Calculated properties

cubic ScHfCo4 [F-43m] | PBEsol | lowest optical phonon at the zone centre (negative if imaginary) 134.0 cm⁻¹ | electron-phonon coupling constant λ 0.288 | electrons' mean free path at 300 K 3.433 nm
orthorhombic Ca2NiPtGa [Imm2], P = 3 GPa | PBEsol | lowest optical phonon at the zone centre (negative if imaginary) 102.0 cm⁻¹
monoclinic NaCrTiS4 [Cm], P = 2.5 GPa | PBEsol | lowest optical phonon at the zone centre (negative if imaginary) 71.98 cm⁻¹
tetragonal Pb4CdS3Se2 [I4mm] | PBEsol | lowest optical phonon at the zone centre (negative if imaginary) 10.82 cm⁻¹
rhombohedral Ga5N2As3 [R3m] | SOGGA | lowest optical phonon at the zone centre (negative if imaginary) 42.84 cm⁻¹
tetragonal Al3BN2P2 [P-4m2], under biaxial strain of +2.4% in the (001) plane | r2SCAN | lowest optical phonon at the zone centre (negative if imaginary) 189.1 cm⁻¹
trigonal Rb2TeO3 [P321], under biaxial strain of +0.75% in the (0001) plane | r2SCAN | lowest optical phonon at the zone centre (negative if imaginary) 59.62 cm⁻¹
tetragonal Ti2NbRh3 [P4/mmm] | HSE06 | lowest optical phonon at the zone centre (negative if imaginary) 55.79 cm⁻¹
cubic VRu2Zn [Fm-3m], P = 10 GPa | HSE06 | lowest optical phonon at the zone centre (negative if imaginary) 180.6 cm⁻¹
Pt5Zn [Cmmm] | r2SCAN | lowest optical phonon at the zone centre (negative if imaginary) 89.42 cm⁻¹
tetragonal PtPdSi4 [P4/mmm], P = 15 GPa | MACE-MPA-0 (machine-learned potential) (remark: doubtful: it relaxed to a cell whose proportions differ from the given one's by over 8%) | lowest optical phonon at the zone centre (negative if imaginary) -32.24 cm⁻¹
orthorhombic TaNbP2 [Pmm2] | PET-MAD-S 1.6 (machine-learned potential) | lowest optical phonon at the zone centre (negative if imaginary) 73.67 cm⁻¹
tetragonal TiSn2 [I4/mcm] | PBEsol | lowest optical phonon at the zone centre (negative if imaginary) 75.55 cm⁻¹
tetragonal CsMgAs [P4/nmm] | PET-OMAD-S (machine-learned potential) | lowest optical phonon at the zone centre (negative if imaginary) 57.17 cm⁻¹
monoclinic Sn2Pb2STe2Se [Pm] | rVV10 | lowest optical phonon at the zone centre (negative if imaginary) 15.27 cm⁻¹
rhombohedral GaAl2B2Sb5 [R3m], uniaxially strained by -1% along [0001] | PBEsol | lowest optical phonon at the zone centre (negative if imaginary) 34.94 cm⁻¹
rhombohedral Cd8S6SeTe [R3m], uniaxially strained by +1% along [0001] | r2SCAN | lowest optical phonon at the zone centre (negative if imaginary) 17.15 cm⁻¹
Ga2AlN3 [I-4m2], at 10 GPa | r2SCAN | lowest optical phonon at the zone centre (negative if imaginary) 176.3 cm⁻¹ | mean lattice thermal conductivity at 300 K 161.6 W/(m K) | lattice thermal conductivity across the c axis at 300 K 184.0 W/(m K) | mean lattice thermal conductivity at 300 K with a single isotope of each element 181.9 W/(m K)
tetragonal YAg2Zn2 [I4/mmm], under biaxial strain of -1.2% in the (110) plane | r2SCAN | lowest optical phonon at the zone centre (negative if imaginary) 97.86 cm⁻¹
hexagonal FrLuTe2 [P63/mmc] | optB86b-vdW | lowest optical phonon at the zone centre (negative if imaginary) 27.04 cm⁻¹
MgZn3SSe3 [Cm] | PET-OMat-S (machine-learned potential) | lowest optical phonon at the zone centre (negative if imaginary) 55.96 cm⁻¹
rhombohedral RbTlSn2Cl6 [R3], same cell size and shape as RbTlPb2Cl6 | PET-OMAD-S (machine-learned potential) | lowest optical phonon at the zone centre (negative if imaginary) 39.53 cm⁻¹
SrAl2C2 [P-3m1], -1% biaxial strain in the (0001) plane | PBEsol | lowest optical phonon at the zone centre (negative if imaginary) 143.1 cm⁻¹ | mean lattice thermal conductivity at 300 K 21.21 W/(m K) | lattice thermal conductivity across the c axis at 300 K 24.99 W/(m K) | lattice thermal conductivity along the c axis at 300 K 13.65 W/(m K) | mean lattice thermal conductivity at 300 K with a single isotope of each element 21.37 W/(m K)
monoclinic PdGeS4 [P2/m], P = 4 GPa | vdW-DF-C09 | lowest optical phonon at the zone centre (negative if imaginary) 119.1 cm⁻¹
tetragonal Ga2AlP3 [I-4m2], under biaxial strain of +1.5% in the (001) plane | r2SCAN | lowest optical phonon at the zone centre (negative if imaginary) 108.2 cm⁻¹ | mean lattice thermal conductivity at 300 K 44.97 W/(m K) | lattice thermal conductivity across the c axis at 300 K 49.44 W/(m K) | mean lattice thermal conductivity at 300 K with a single isotope of each element 46.44 W/(m K)
trigonal Cd4Zn4S5Se3 [P3m1] | PBEsol | lowest optical phonon at the zone centre (negative if imaginary) 20.01 cm⁻¹
scheelite-type ScVO4 [I41/a] | HSE06 | lowest optical phonon at the zone centre (negative if imaginary) 183.5 cm⁻¹
trigonal Hg3Zn5S7Se [P3m1] | PBEsol | lowest optical phonon at the zone centre (negative if imaginary) 18.75 cm⁻¹ | lattice thermal conductivity across the c axis at 300 K 2.103 W/(m K) | lattice thermal conductivity along the c axis at 300 K 0.689 W/(m K) | mean lattice thermal conductivity at 300 K with a single isotope of each element 1.671 W/(m K)
monoclinic ZrS2Br2 [C2/m] | HSE06+D3 | lowest optical phonon at the zone centre (negative if imaginary) 57.78 cm⁻¹
trigonal BaZnO2 [P3121], uniaxially strained by -3% along [1-100] | PBEsol | lowest optical phonon at the zone centre (negative if imaginary) 68.22 cm⁻¹
trigonal BiGaWO6 [P312] | r²SCAN+D3(BJ) | lowest optical phonon at the zone centre (negative if imaginary) -75.99 cm⁻¹ | mean electronic relative permittivity 5.856 | long-wavelength refractive index (mean over directions) 2.420 | birefringence (extraordinary less ordinary index) 0.036
rhombohedral Cu2GeCl6 [R-3] | rVV10 | lowest optical phonon at the zone centre (negative if imaginary) 54.55 cm⁻¹